First-principles data

- Hf₈C₃N₅ in Im3̄m, without spin polarization: r²SCAN volume 12 Å³ per atom
- SrCaZr₂O₆ in R3̄: r²SCAN shear modulus 57 GPa, Young's modulus 149 GPa